Calculated properties

At the HSE06 level, the point defect Au_Si in beta-Si3N4 (P6_3/m) (charge +1, spin 1, about C1 symmetry, nucleus: N with 2 Si at 1.76 to 1.77 Å and 1 Au at 1.94 Å, with the most spin) shows an isotropic hyperfine parameter A_iso of ¹⁴N of 20.8 MHz, an axial part b of the ¹⁴N hyperfine interaction (A∥ = a_iso + 2b) of 13.3 MHz, an integrated spin magnetization in the atom's Voronoi volume of 0.561 electrons, a l = 0 projected spin population in the atom's PAW sphere of 0.021 electrons and a l = 1 component of the spin population in the atom's PAW sphere of 0.393 electrons.
According to DD-PBE0 on HSE06 geometries, the (V_Al–H_i) defect complex in AlN (charge 0, spin 1, about Cs symmetry, nucleus: N with 3 Al at 1.87 to 1.89 Å, with the most spin, mean of 2 alike) has an isotropic hyperfine parameter A_iso of ¹⁴N of 13.7 MHz, an axial part b of the ¹⁴N hyperfine interaction (A∥ = a_iso + 2b) of 17.4 MHz, a ¹⁴N quadrupole coupling constant e²qQ/h of 5.18 MHz and an integrated spin magnetization in the atom's Voronoi volume of 0.759 electrons.
At the r2SCAN on HSE06 geometries level, the point defect N_i in GaN (charge 0, spin 1/2, about Cs symmetry, nucleus: N with 1 N at 1.34 Å and 2 Ga at 1.89 Å, part of the defect, 1.34 Å from the atom with the most spin) (remark: in a test radical the isotropic part was over 25% off the all-electron value) shows an isotropic hyperfine parameter A_iso of ¹⁴N of 11.3 MHz and an axial part b of the ¹⁴N hyperfine interaction (A∥ = a_iso + 2b) of 11.9 MHz.